DFT-r2SCAN run on In2TeS5 in P1 finished: lattice parameter along the a axis = 6.735 Å, b lattice parameter = 6.739 Å, c-axis lattice parameter = 6.822 Å, mass density = 3.709 g/cc, average nearest-neighbor distance ⟨dNN⟩ = 2.416 Å, average nearest-neighbor distance around In (CN = 4) = 2.511 Å